DFT results

- Mg4ScLa (#216): r²SCAN interband ε2 (3 eV) 8.2, interband ε2 (5 eV) 5.5
- Sc6SbAs3S2 (#12): r²SCAN states at the Fermi level 0.31 per eV per atom
- CrC3N3H6S6 (#148): r2SCAN+rVV10 shifted to the HSE06 gap refractive index at long wavelengths 2.03, electronic permittivity 4.12, refractive index at 589 nm 2.12, birefringence at long wavelengths 0.019, birefringence at 589 nm 0.016, Abbe number 16
- emplectite CuBiS2: r2SCAN+rVV10 shifted to the HSE06 gap calculated onset above band gap 0.38 eV, onset of direct absorption at 10 per μm 1.98 eV, direct absorption at 589 nm 16 per μm, efficiency of an ideal solar cell 0.5 μm thick by direct absorption 21.5 %